gaseous P(SiMe3)Cl2⁺, doublet, cation of: dichloro(trimethylsilyl)phosphine by ωB97X-D3(BJ) => stockholder (Hirshfeld) charge on P 0.31 e, Hirshfeld fragment charge of the Me3Si group 0.50 e, charge on each chlorine atom by Hirshfeld partitioning 0.10 e, Hirshfeld spin density on P 0.59, Hirshfeld group spin population of Si(CH3)3 0.14, unpaired spin population on each chlorine from Hirshfeld analysis 0.13